An O atom (neighbours Ga at 1.95 Å (which has 5 O), In at 2.04 Å (6 O), In at 2.13 Å (6 O)) in amorphous InGaZnO4 (a-InGaZnO4) (no defects, quench #8, broadening = 1 eV, energy calibrated to expt. ZnO peak) was studied in r2SCAN with a full core hole (remark: not checked against measurements; a learned potential made the glass), where its peak cross-section of the O K-edge absorption (1st of 2 peaks) equals 0.92 Mb and its peak cross-section of the O K-edge absorption (2nd of 2 peaks) equals 1.01 Mb.